Simulation summary

PET-MAD-S 1.6 (machine-learned potential) predicts that a (110)-oriented orthorhombic H6 Pt1 Sr2 surface (Cmce, orthorhombic) (5.1 Å film) has a surface energy of 0.69 J m-2. r2SCAN gives a (110)-oriented cubic Gd1 Mg3 surface (Fm-3m, cubic) (7.7 Å film) (remark: not the ground state) a work function Φ of 3.71 eV. SevenNet-0 (machine-learned potential) predicts that monoclinic Cu1 O4 Ru1 (P21/c, monoclinic) has a bulk modulus B0 of 140 GPa. AM05 gives a neutral Ge monovacancy (site 1 of 3) in trigonal Ge6 Ni6 Y1 (P-31m, trigonal) (39-atom cell, from the pure elements) (remark: doubtful: it includes the strain energy of another functional's geometry) a formation energy of 1.87 eV. HSE06 gives the (010) surface of Cu2SiS2Se (Imm2) (5.5 Å film) an ionization energy of 5.46 eV. rVV10 gives a sheet of InAlSe3 (R3m) (1 layer) (remark: doubtful) an E_vac − E_CBM of 5.42 eV. r2SCAN predicts that a freestanding sheet of Mo1 Nb1 S2 Se2 (remark: doubtful) has a work function Φ of 5.70 eV. LDA predicts that a (001)-oriented 3C-SrIrO3 surface (11.0 Å film) has an E_vac − E_CBM of 5.15 eV. PET-MAD-S 1.6 (machine-learned potential) predicts that rhombohedral In2 S1 Sc2 (R-3m, rhombohedral) has a frequency of the lowest Γ-point optical mode (negative values denote imaginary frequencies) of 46.65 cm-1. vdW-DF2 gives monoclinic La4 P2 Sb1 Se1 (P2/m, monoclinic) a N(E) within ~0.4 eV of EF of 0.341 states/eV per atom. HSE06 predicts that an As substitutional on O (next to 4 Sc) in monoclinic scandium dioxide (ScO2) (C2/m, monoclinic) (1 in 16) has a substitution energy E_sub of 5.67 eV. HSE06 gives a (100) film of Mg2LaSnGe (about 9 Å thick, with Cd for the outermost Mg) a theoretical Eg of 0.00 eV.